First-principles data

crystal	space group	system	experiment	functional	remark	result
rhombohedral LiPaO3	R-3, #148	(0001) surface plane	-	r2SCAN+rVV10	-	surface energy γ 0.2 J/m2
monoclinic In8Ge7O24(CO4)	Cm, #8	-	-	r2SCAN meta-GGA	-	net magnetization 0.0 μ_B/atom
spinel Fe2TiO4	Fd-3m, #227	-	saturation moment per atom = 0.0514 μB (spinel)	HSE06 hybrid DFT	-	net magnetization 0.0 μ_B/atom
Mg8Cd15Zn8PtO32	C2/m	(001) surface	-	r2SCAN meta-GGA	-	surface energy γ 0.7 J/m2
orthorhombic BaPd5	Pnma, #62	-	-	r2SCAN meta-GGA	-	formation enthalpy -0.3 eV per atom
orthorhombic Ni2RuMoRe2O11F	Amm2, #38	-	-	r2SCAN meta-GGA	-	net magnetization 0.2 μ_B/atom
rhombohedral Ge4Se3S	R-3m, #166	-	-	r2SCAN+rVV10	-	ρ_calc 5.02 g/cm^3; energy relative to the most stable decomposition products 10 meV per atom; E_coh per atom 3.67 eV per atom
monoclinic Rb2SrB3CN2	C2, #5	-	-	r2SCAN+rVV10	the magnetic order is undecided	site magnetic moment (max.) 0.06 μB; saturation magnetisation μ_0M_s 0.02 T; Fermi-level spin polarization magnitude 5 %
triclinic Zn5Ga16Sn3SbAs23	P1, #1	-	-	r2SCAN meta-GGA	-	compression modulus 68 GPa
monoclinic MoSb2O8	P21, #4	-	-	r2SCAN meta-GGA	-	compression modulus 105 GPa
NiAs-type BaO	P63/mmc, #194	-	-	r2SCAN+rVV10	-	net magnetization 0.0 μ_B/atom
Sc20O19	I4/m	-	-	r2SCAN+rVV10	-	atomic volume 11 A^3/atom
Y3O3(OH)Se	C2	-	-	G0W0@r2SCAN	-	theoretical E_g (G0W0) 3.95 eV
Ruddlesden–Popper Na2La2Ti3O10	-	-	band gap = 3.5 eV (powder)	r2SCAN meta-GGA	-	theoretical band gap 2.6 eV
tetragonal BaLa2Te4	I-42d, #122	neutral tellurium vacancy defect (Vac_Te)	-	r2SCAN+rVV10	-	M_tot(with vacancy) − M_tot(pristine) 0.00 μB
orthorhombic Ga2S3	Cmc21, #36	-	-	r2SCAN+rVV10	-	self-trapping energy of the hole polaron 0.19 eV; energy of the self-trapped hole level above the valence band maximum 0.56 eV